DFT results

Crystal & Symmetry & Case & Method & Remark & Substitution energy E$_{sub}$ [eV] \\
\hline
I$_{2}$S$_{2}$Zr & - & point defect Cl$_\text{I}$ in a sheet, site fraction 1/12 & HSE06 & - & -0.89 \\
Ge$_{2}$W & #139 & point defect Li$_\text{Ge}$, site fraction 1/18 & PET-OMat-S (machine-learned potential) & - & 0.14 \\
HfNbSn2S8 & P3m1 & Br substituting for S (site 7 of 8), 1 in 24 & HSE06+D3(BJ) & doubtful: the cells may differ in a second way, such as a distortion that only some of them made, so their differences needn't come from the stated change & 0.48 \\
Al$_{2}$CTa$_{3}$ & #213 & point defect Zn$_\text{Al}$, site fraction 1/8 & HSE06 & doubtful: it includes the strain energy of another functional's geometry & 0.30 \\
Cu$_{2}$LuO$_{4}$ & #88 & point defect Zn$_\text{Cu}$, site fraction 1/8 & PBEsol & - & -1.14 \\
Co$_{5}$NiS$_{8}$ & #216 & point defect Cu$_\text{Ni}$, site fraction 1/4 & r2SCAN+rVV10 & - & 0.16 \\
211 MAX phase AlCNb$_{2}$ & - & point defect Pt$_\text{Al}$, site fraction 1/8 & r2SCAN+SOC & doubtful: it includes the strain energy of another functional's geometry & 0.23 \\
Ga$_{3}$RuY & #221 & point defect Pb$_\text{Ga}$ (14-fold site), site fraction 1/18 & r2SCAN & - & 0.00 \\
AgMg$_{2}$Pt$_{9}$ & #123 & point defect Cu$_\text{Mg}$, site fraction 1/4 & r2SCAN & - & 2.04 \\
h-O$_{3}$W & #193 & point defect P$_\text{O}$ (next to 1 W), site fraction 1/18 & HSE06 & doubtful: it includes the strain energy of another functional's geometry & 5.64 \\
MgO$_{4}$Ti$_{2}$ & #160 & point defect N$_\text{O}$ (site 4 of 4), site fraction 1/16 & MACE-MPA-0 (machine-learned potential) & - & 2.33 \\
Ru & - & point defect Zn$_\text{Ru}$, site fraction 1/36 & r2SCAN & - & 0.48 \\
Ge$_{3}$SiSn$_{3}$ & #8 & point defect In$_\text{Sn}$ (site 5 of 6), site fraction 1/18 & PBEsol & - & 0.13 \\
HfP$_{6}$Zr$_{5}$ & #12 & point defect W$_\text{Zr}$ (site 3 of 3), site fraction 1/15 & r2SCAN & - & 3.89 \\
chalcostibite CuS$_{2}$Sb & #62 & point defect In$_\text{Cu}$, site fraction 1/8 & r2SCAN & - & 1.34 \\
AlTaW$_{6}$ & #123 & point defect Si$_\text{Al}$, site fraction 1/4 & r2SCAN & - & 0.13 \\
CuLa$_{2}$LiO$_{2}$S$_{2}$ & #115 & point defect Cd$_\text{Cu}$, site fraction 1/4 & r2SCAN & - & 1.70 \\
WPt2 & Immm & Cd substituting for W, 1 in 9 & r2SCAN & - & 0.97 \\
W2B & I4/mcm & Ga substituting for W, 1 in 16 & PBEsol & - & 1.29 \\
Ga3Bi & P4mm & Sb substituting for Bi, 1 in 8 & PET-OMat-S (machine-learned potential) & doubtful: it relaxed to a cell whose proportions differ from the given one's by over 8% & -0.12 \\
CaZrTi2O7 & C2 & F substituting for O (site 3 of 4), 1 in 21 & r2SCAN+D3(BJ)-ATM & doubtful: it includes the strain energy of another functional's geometry & 0.65 \\
CuLaSe$_{2}$ & #14 & point defect P$_\text{Se}$ (3-fold site), site fraction 1/16 & r2SCAN+D3(BJ) & doubtful: it includes the strain energy of another functional's geometry & 1.65 \\
InO$_{4}$P & #141 & point defect Sn$_\text{In}$, site fraction 1/6 & BEEF-vdW & doubtful: it includes the strain energy of another functional's geometry & 1.32 \\
rhombohedral perovskite KNbO$_{3}$ & - & point defect Mn$_\text{Nb}$, site fraction 1/7 & AM05 & doubtful: it includes the strain energy of another functional's geometry & 6.12 \\
CPSc$_{3}$ & #63 & point defect N$_\text{C}$, site fraction 1/6 & HSE06 & doubtful: it includes the strain energy of another functional's geometry & -2.30 \\
O$_{6}$RbScSe$_{2}$ & #186 & point defect Cl$_\text{O}$ (4-fold site), site fraction 1/24 & HSE06 & - & 1.75 \\
ZrIr2In & P4/mmm & Ta substituting for Zr, 1 in 8 & PET-OMAD-S (machine-learned potential) & - & 1.41 \\
CMgSbSc$_{2}$ & #10 & point defect B$_\text{C}$, site fraction 1/6 & HSE06 & doubtful: it includes the strain energy of another functional's geometry & 0.58 \\
HfPd6Ag & P4/mmm & Pt substituting for Pd (next to 4 Ag and 8 Pd), 1 in 24 & PBEsol & - & 0.00 \\
AlHfInTi & #99 & point defect Nb$_\text{Hf}$, site fraction 1/8 & r2SCAN+D3(BJ)-ATM & - & 0.10 \\
AuGa$_{3}$Mg$_{3}$Pd$_{2}$ & #189 & point defect Cu$_\text{Mg}$, site fraction 1/9 & PBEsol & doubtful & 1.05 \\
AlCo$_{2}$Si$_{2}$ & #164 & point defect Tl$_\text{Al}$, site fraction 1/6 & r2SCAN & - & 3.68 \\